orthorhombic Pb5Rh4 [Fmmm], crystal structure from r²SCAN, cell edges a, b, c in order of increasing length by r2SCAN with spin–orbit coupling + Boltzmann transport with a constant mean free path (remark: the same calculation in r2SCAN missed its lab check; a component's sign depends on the scattering that is assumed) -> ordinary weak-field Hall coefficient at 295 K (negative if electron-like) (field along a) 8.08 ×10⁻¹⁰ m³/C, ordinary weak-field Hall coefficient at 295 K (negative if electron-like) (field along b) 1.04 ×10⁻¹⁰ m³/C, ordinary weak-field Hall coefficient at 295 K (negative if electron-like) (field along c) 5.33 ×10⁻¹⁰ m³/C, ordinary weak-field Hall coefficient at 295 K (negative if electron-like) (averaged over directions) 4.82 ×10⁻¹⁰ m³/C
alpha-ThSi2-type LaGe2 [I41/amd], r2SCAN structure by r2SCAN + Boltzmann transport with a constant mean free path (remark: this method missed its lab check) -> ordinary weak-field Hall coefficient at 295 K (negative if electron-like) (field along a) -3.02 ×10⁻¹⁰ m³/C, ordinary weak-field Hall coefficient at 295 K (negative if electron-like) (field along c) -11.9 ×10⁻¹⁰ m³/C, ordinary weak-field Hall coefficient at 295 K (negative if electron-like) (averaged over directions) -5.98 ×10⁻¹⁰ m³/C
tetragonal Ir3Si [I4/mcm], after r2SCAN structural relaxation by r2SCAN + Boltzmann transport with a constant relaxation time (remark: this method missed its lab check on Hall coefficients for a constant mean free path; the mean Hall coefficient's sign depends on the scattering that is assumed) -> ordinary weak-field Hall coefficient at 295 K (negative if electron-like) (field along a) -0.185 ×10⁻¹⁰ m³/C, ordinary weak-field Hall coefficient at 295 K (negative if electron-like) (field along c) -0.417 ×10⁻¹⁰ m³/C, ordinary weak-field Hall coefficient at 295 K (negative if electron-like) (averaged over directions) -0.262 ×10⁻¹⁰ m³/C
BaAu2Sn2 [P4/nmm], r2SCAN structure by r2SCAN + Boltzmann transport with a constant mean free path (remark: this method missed its lab check; so anisotropic that a polycrystal's value can lie far from the mean) -> ordinary weak-field Hall coefficient at 295 K (negative if electron-like) (field along a) 4.28 ×10⁻¹⁰ m³/C, ordinary weak-field Hall coefficient at 295 K (negative if electron-like) (field along c) -1.65 ×10⁻¹⁰ m³/C, ordinary weak-field Hall coefficient at 295 K (negative if electron-like) (averaged over directions) 2.30 ×10⁻¹⁰ m³/C
La3Ga4Cl [I4/mcm], r2SCAN structure by LAK + Boltzmann transport with a constant relaxation time (remark: the same calculation in r2SCAN missed its lab check on Hall coefficients for a constant mean free path; the mean Hall coefficient's sign depends on the scattering that is assumed) -> ordinary weak-field Hall coefficient at 295 K (negative if electron-like) (field along a) -1.42 ×10⁻¹⁰ m³/C, ordinary weak-field Hall coefficient at 295 K (negative if electron-like) (field along c) 18.7 ×10⁻¹⁰ m³/C, ordinary weak-field Hall coefficient at 295 K (negative if electron-like) (averaged over directions) 5.29 ×10⁻¹⁰ m³/C
rhombohedral Cu9S5 [R-3m], after r2SCAN structural relaxation by PBEsol + Boltzmann transport with a constant mean free path (remark: the same calculation in r2SCAN missed its lab check; so anisotropic that a polycrystal's value can lie far from the mean) -> ordinary weak-field Hall coefficient at 295 K (negative if electron-like) (field along a) 10.4 ×10⁻¹⁰ m³/C, ordinary weak-field Hall coefficient at 295 K (negative if electron-like) (field along c) 13.6 ×10⁻¹⁰ m³/C, ordinary weak-field Hall coefficient at 295 K (negative if electron-like) (averaged over directions) 11.4 ×10⁻¹⁰ m³/C
tetragonal InPd2Y2 [P4/mbm], after r2SCAN structural relaxation by LAK + Boltzmann transport with a constant mean free path (remark: the same calculation in r2SCAN missed its lab check; a component's sign depends on the scattering that is assumed) -> ordinary weak-field Hall coefficient at 295 K (negative if electron-like) (field along a) 1.95 ×10⁻¹⁰ m³/C, ordinary weak-field Hall coefficient at 295 K (negative if electron-like) (field along c) -7.55 ×10⁻¹⁰ m³/C, ordinary weak-field Hall coefficient at 295 K (negative if electron-like) (averaged over directions) -1.22 ×10⁻¹⁰ m³/C
ZrCd [P4/nmm], r2SCAN structure by LAK + Boltzmann transport with a constant relaxation time (remark: the same calculation in r2SCAN missed its lab check on Hall coefficients for a constant mean free path; a component's sign depends on the scattering that is assumed) -> ordinary weak-field Hall coefficient at 295 K (negative if electron-like) (field along a) 6.64 ×10⁻¹⁰ m³/C, ordinary weak-field Hall coefficient at 295 K (negative if electron-like) (field along c) 0.107 ×10⁻¹⁰ m³/C, ordinary weak-field Hall coefficient at 295 K (negative if electron-like) (averaged over directions) 4.46 ×10⁻¹⁰ m³/C
orthorhombic Sn7La3 [Cmmm], r²SCAN meta-GGA geometry, axes labelled b, c, a from longest to shortest by PBEsol + Boltzmann transport with a constant mean free path (remark: the same calculation in r2SCAN missed its lab check) -> ordinary weak-field Hall coefficient at 295 K (negative if electron-like) (field along a) 2.51 ×10⁻¹⁰ m³/C, ordinary weak-field Hall coefficient at 295 K (negative if electron-like) (field along b) -7.01 ×10⁻¹⁰ m³/C, ordinary weak-field Hall coefficient at 295 K (negative if electron-like) (field along c) 10.2 ×10⁻¹⁰ m³/C, ordinary weak-field Hall coefficient at 295 K (negative if electron-like) (averaged over directions) 1.89 ×10⁻¹⁰ m³/C
trigonal BaSi2 by RPBE + Boltzmann transport with electron-phonon scattering (remark: the same calculation in r2SCAN missed its lab check on Hall coefficients for a constant mean free path) -> ordinary weak-field Hall coefficient at 295 K (negative if electron-like) (field along a) -3.74 ×10⁻¹⁰ m³/C, ordinary weak-field Hall coefficient at 295 K (negative if electron-like) (field along c) -5.77 ×10⁻¹⁰ m³/C, ordinary weak-field Hall coefficient at 295 K (negative if electron-like) (averaged over directions) -4.41 ×10⁻¹⁰ m³/C, phonon-limited Hall mobility at 295 K (from the means over directions) 13 cm²/(V s)
hexagonal Ir3LuB2 [P6/mmm], after r2SCAN structural relaxation by PBEsol + Boltzmann transport with a constant mean free path (remark: the same calculation in r2SCAN missed its lab check; the mean Hall coefficient's sign depends on the scattering that is assumed; so anisotropic that a polycrystal's value can lie far from the mean) -> ordinary weak-field Hall coefficient at 295 K (negative if electron-like) (field along a) 0.975 ×10⁻¹⁰ m³/C, ordinary weak-field Hall coefficient at 295 K (negative if electron-like) (field along c) -6.83 ×10⁻¹⁰ m³/C, ordinary weak-field Hall coefficient at 295 K (negative if electron-like) (averaged over directions) -1.63 ×10⁻¹⁰ m³/C
Mo6AgSe8 Chevrel phase, after r2SCAN structural relaxation by r2SCAN with spin–orbit coupling + Boltzmann transport with a constant mean free path (remark: the same calculation in r2SCAN missed its lab check) -> ordinary weak-field Hall coefficient at 295 K (negative if electron-like) (field along a) -1.33 ×10⁻¹⁰ m³/C, ordinary weak-field Hall coefficient at 295 K (negative if electron-like) (field along c) -5.12 ×10⁻¹⁰ m³/C, ordinary weak-field Hall coefficient at 295 K (negative if electron-like) (averaged over directions) -2.60 ×10⁻¹⁰ m³/C